LiCaB₃As (I4/mmm) by r2SCAN+rVV10 => volume 13.6 Å³ per atom
SrAuAs (P6₃/mmc) by r2SCAN+rVV10 => volume 24.3 Å³ per atom
VSiO3 (R-3) by r2SCAN+U => volume 9.2 Å³ per atom
BiSb₂S₅ (Imm2) by r2SCAN+rVV10 => volume 25.2 Å³ per atom
KSiNH₄F₁₄ (P1) by r2SCAN meta-GGA => volume 12.9 Å³ per atom
GaCrMoTe4 (R3m) by r2SCAN+rVV10 => volume 25.8 Å³ per atom
NaAgSiF₆ (P2₁/c) by r2SCAN meta-GGA => volume 12.9 Å³ per atom
Sr3WCr2MnCu2 (P-3m1) by r2SCAN meta-GGA => volume 26.9 Å³ per atom
A15 V₃Al by DFT (PBEsol) => volume 13.4 Å³ per atom
Ca₂TaTe₄ (P1) by r2SCAN meta-GGA => volume 31.4 Å³ per atom
La₆O₈(O₂) (C2/m) by r2SCAN meta-GGA => volume 16.4 Å³ per atom
CuV₂O₄ (C2/c) by r2SCAN+U => volume 10.6 Å³ per atom